Simulation summary

crystal	symmetry	case	functional	remark	result
ZrFe3Ge2	P63/mmc	-	PBEsol	-	density of states within about 0.4 eV of the Fermi level 0.626 states/eV per atom; spin polarisation near the Fermi level -7.26 %; largest spin moment on one atom 2.580 μB
(101) FeCo4 surface	I4/m	film thickness 7.6 Å	HSE06	doubtful: it includes the strain energy of another functional's geometry	surface energy 2.45 J/m²
V2CoPd	P4/mmm	(110) surface, 5.5 Å film	PBEsol	-	surface energy 2.60 J/m²
Nb3Te4	P6_3/m	chlorine atom occupying a tellurium lattice site (Cl_Te) (6-fold site), 1-in-16 replacement	r2SCAN+D3(BJ)	-	density of states within about 0.4 eV of the Fermi level 0.366 states/eV per atom
Au4SiO4	P42/n	-	r²SCAN	-	lattice constant a 6.951 Å; density 10.94 g/cm³; mean distance from Si to its 4 nearest neighbours 1.648 Å
HfPd2Cu	-	thin film exposing the (100) face, t_film ≈ 8 Å, surface ∥ parent {110}_tet	HSE06	-	density of states within about 0.2 eV of the Fermi level 0.596 states/eV per atom
RbHgF2Br	P21/m	-	LDA	-	calculated smallest direct gap 2.540 eV
Sc4SbAs3O12	R3m	-	PBEsol	-	bulk modulus 89 GPa
CoPtNi6	P4/mmm	neutral antisite platinum on the cobalt sublattice (Pt_Co), 32-atom simulation cell, with respect to the elemental phases	PBEsol	-	formation energy -0.20 eV
Al7P6As	R3m	neutral Al vacancy (site 2 of 7), 56-atom cell	r²SCAN	doubtful: the moment doesn't fit the electron count, so bands are partly filled on this k-mesh	net spin moment of the cell 1.444 μB; largest spin moment on one atom 0.239 μB
LaPt	-	thin film exposing the (110) face, ~13 Å thick, outermost La replaced by Sc	HISS	-	work function 3.95 eV
Sn5Ge6Si5	P3m1	neutral Sn vacancy (next to 3 Ge and 1 Si), 64-atom cell	LDA	-	density of states within about 0.4 eV of the Fermi level 0.159 states/eV per atom